DFT results

orthorhombic ZrSnS4 (Imm2) / rev-vdW-DF2 / heat of formation: -1.11 eV per atom
rhombohedral FeMn3Ni3 (R3m) / DFT-PBEsol / heat of formation: 0.01 eV per atom
monoclinic TaNb2Ni2Al7 (Cm) / DFT-r2SCAN / heat of formation: -0.31 eV per atom
cubic FeZn12 (Im-3) / DFT-HSE06 (remark: doubtful: it includes the strain energy of another functional's geometry) / heat of formation: 0.10 eV per atom
1T-tantalum ditelluride (P-3m1) / optB88-vdW / heat of formation: -0.30 eV per atom
tetragonal SnZnSe2 (P4/mmm) / DFT-r2SCAN / heat of formation: -0.38 eV per atom
tetragonal Ag2HgSiO4 (I-4) / DFT-PBEsol / heat of formation: -1.10 eV per atom
monoclinic Sn6Se5 (C2/m) / DFT-PBEsol / heat of formation: -0.32 eV per atom
monoclinic Na2ScBiSe2S2 (P2/m) / DFT-HSE06 / heat of formation: -1.30 eV per atom
orthorhombic B6NP5 (Pmm2) / DFT (LDA) (remark: doubtful: it includes the strain energy of another functional's geometry) / heat of formation: -0.43 eV per atom
Sc2MnCdC (P4/mmm) / DFT-HSE06 (remark: not the ground state; doubtful: it includes the strain energy of another functional's geometry) / heat of formation: -0.06 eV per atom
monoclinic Bi5SnS5 (C2/m) / PET-OMat-S (machine-learned potential) / heat of formation: -0.10 eV per atom
HfRhNiZn (I-4m2) / OFR2 / heat of formation: -0.61 eV per atom
hexagonal VPd3 (P63/mmc) / DFT-HSE06 / heat of formation: -0.44 eV per atom
Li2NiIn (F-43m) / PET-OMat-S (machine-learned potential) / heat of formation: -0.23 eV per atom
tetragonal PtNi4 (I4/mmm) / DFT-PBEsol / heat of formation: 0.00 eV per atom
rhombohedral NaAl2TaO6 (R-3) / RPA@r2SCAN / heat of formation: -2.95 eV per atom
cubic CO (carbon monoxide) (F-43m) / r2SCAN+rVV10 / heat of formation: 2.36 eV per atom
tetragonal TiMn2Fe5 (I4/mmm) / SevenNet-l3i5 (machine-learned potential) / heat of formation: -0.16 eV per atom
triclinic Ge6H16O4P2 (P-1) / GAM (remark: doubtful: it includes the strain energy of another functional's geometry) / heat of formation: -0.29 eV per atom
CrCu3Te4 (P-43m) / MACE-MPA-0 (machine-learned potential) / heat of formation: -0.13 eV per atom
CuMn3Ag2 (Pm) / DFT-r2SCAN / heat of formation: 0.04 eV per atom
hexagonal ZnSnSSe (P63mc) / MS0 (remark: doubtful: it includes the strain energy of another functional's geometry) / heat of formation: -0.39 eV per atom
hexagonal Hf4MgN2S (P-6m2) / AM05 (remark: doubtful: it includes the strain energy of another functional's geometry) / heat of formation: -1.41 eV per atom
tetragonal Ni3FeS4 (I-42m) / DFT-r2SCAN / heat of formation: -0.38 eV per atom
monoclinic Ti7Ga2O6 (C2/m) / DFT (LDA) (remark: doubtful: it includes the strain energy of another functional's geometry) / heat of formation: -2.60 eV per atom
K2ZrPoO6 (Fm-3m) / DFT-r2SCAN / heat of formation: -2.10 eV per atom
tetragonal Zr4ZnCd (P4/nmm) / PET-MAD-S 1.6 (machine-learned potential) / heat of formation: -0.17 eV per atom
orthorhombic Mo4Al3 (Fmmm) / DFT-PBEsol / heat of formation: -0.10 eV per atom
K2PbMnV2O8 (P-3m1) / N12 (remark: doubtful: it includes the strain energy of another functional's geometry) / heat of formation: -1.93 eV per atom
tetragonal Zr2Ti2IrCu (P4/mmm) / DFT-PBEsol / heat of formation: -0.39 eV per atom
LiNaBi2Ti4O12 (Amm2) / SevenNet-0 (machine-learned potential) / heat of formation: -2.48 eV per atom